According to HISS, the tetragonal ordered Sr0.75Ca0.25S (110) surface (space group #123) (11.8 Å film) has a calculated VBM–CBM gap of 3.98 eV.
At the BEEF-vdW level, monoclinic PtPdLu2Si2 (space group #7) (remark: doubtful: it includes the strain energy of another functional's geometry) shows a ΔE_f of -0.91 eV per atom.
At the HISS level, the orthorhombic SnMnCs2Te4 (001) surface (space group #70) (12.7 Å film) shows a calculated VBM–CBM gap of 1.93 eV.
According to LDA, monoclinic Zn3MgSrO5 (space group #8) has a calculated VBM–CBM gap of 1.62 eV.
According to r2SCAN+rVV10, the neutral Te vacancy (next to 3 Sb) in a sheet of ScSbSe2Te (30-atom cell, from the pure elements) (remark: doubtful: it includes the strain energy of another functional's geometry) has a formation enthalpy of 1.65 eV.
At the PBEsol level, neutral Co on the Ge site (site 1 of 4) in monoclinic NiCo3Ge8 (space group #5) (36-atom cell, from the pure elements) shows a formation enthalpy of 1.30 eV.
At the PBEsol level, trigonal Yb2O2S (space group #164) shows a median optical transition energy of 7.509 eV.
At the r2SCAN level, the tetragonal NiCo2Rh (100) surface (space group #139) (5.4 Å film) shows a net magnetic moment μ of 1.47 μ_B/atom.
At the LDA level, a neutral Cd-on-Zn antisite in Cd3ZnS2Se2 (space group Cmm2) (32-atom cell) shows a calculated largest energy gap near the Fermi level of 0.711 eV and a calculated gap between the highest occupied and lowest unoccupied levels of 0.711 eV.
At the PBEsol level, orthorhombic ZnCd5S4Te2 (space group #25) shows a calculated VBM–CBM gap of 0.40 eV.
According to r2SCAN+D3(BJ), the neutral Se vacancy (site 4 of 4) in hexagonal Mo3NbSe8 (space group #187) (36-atom cell) has a DOS near E_F (about ±0.4 eV) of 0.265 states/eV per atom.
At the HISS level, the (100) surface of Be4B (space group P4/nmm) (5.0 Å film) shows a DOS near E_F (about ±0.2 eV) of 0.171 states/eV per atom.